the aqueous cleavage of the Si-Si bond of Si(OH)3-SiH3 (a cluster model of silicon) by water, 2 further explicit waters, in pure water, associative path by ωB97M-V/SMD//B3LYP-D4 (remark: this method missed its lab check) => electronic energy of the fourth transition state relative to the separated reactants (H transfer) 58.0 kJ/mol, electronic energy of the product complex relative to the separated reactants -148.4 kJ/mol
the aqueous cleavage of the Si-N bond of Si(NHSiH3)2(NH2)-NH2 (a cluster model of silicon nitride) by acid hydrolysis with H3O⁺, 3 further explicit waters, etchant at 1 mol/L, associative path by ωB97M-V/SMD//B3LYP-D4 (remark: this method missed its lab check) => electronic energy of the fourth transition state relative to the separated reactants (Si-N breaks) -112.4 kJ/mol, electronic energy of the product complex relative to the separated reactants -184.8 kJ/mol
wet chemical oxidation of the Ge-Si bond in SiGe (cluster model Ge(SiH3)(OH)2-SiH3) by HO2⁻ in water, 3 additional explicit water molecules, 1 M etchant, stepwise oxidation by ωB97M-V/SMD//B3LYP-D4 (remark: this method missed its lab check) => electronic energy of the fourth transition state relative to the separated reactants (Ge-O forms and O-O breaks) -41.0 kJ/mol, electronic energy of the product complex relative to the separated reactants -529.8 kJ/mol
Si–N bond rupture upon H3PO4 attack on the silicon nitride model compound SiF3-NH2 in aqueous media, 3 additional explicit water molecules, 1 M etchant, associative mechanism by ωB97M-V/SMD//B3LYP-D4 (remark: this method missed its lab check) => electronic energy of the fourth transition state relative to the separated reactants (Si-N breaks and 4 H transfers) -62.6 kJ/mol, electronic energy of the product complex relative to the separated reactants -148.9 kJ/mol